Q: What does DFT-PBEsol give for zinc germanium arsenide in R3m, No. 160 (remark: doubtful)?
A: The directionally averaged bare plasma frequency is 2.172 eV and the ħω_p,ab is 2.306 eV.

Q: What does TM give for GaBNSb in P3m1 (remark: doubtful)?
A: The directionally averaged bare plasma frequency is 2.738 eV, the c-axis unscreened plasma energy is 1.888 eV and the out-of-plane (c-axis) ρλ product is 82.14 10⁻¹⁶ Ω m².

Q: What does DFT-PBEsol give for La3ScO in Pm-3m?
A: The directionally averaged bare plasma frequency is 4.232 eV, the product of resistivity and electron mean free path, averaged over directions is 12.97 10⁻¹⁶ Ω m², the polycrystalline Poisson's ratio ν (Hill average) is 0.271, the polycrystalline longitudinal sound velocity is 4.140 km/s, the v$_t$ (polycrystal) is 2.322 km/s and the Debye temperature from elastic wave velocities is 261.3 K.

Task: estimate the DFT-r2SCAN result for Sc$_3$Pd$_2$Zn in P4/mmm, No. 123.
Answer: directionally averaged bare plasma frequency 4.992 eV, ħω_p,ab 5.573 eV, c-axis unscreened plasma energy 3.554 eV, product of resistivity and electron mean free path, averaged over directions 10.99 10⁻¹⁶ Ω m², product of resistivity and electron mean free path in the ab plane 8.973 10⁻¹⁶ Ω m² and out-of-plane (c-axis) ρλ product 19.92 10⁻¹⁶ Ω m²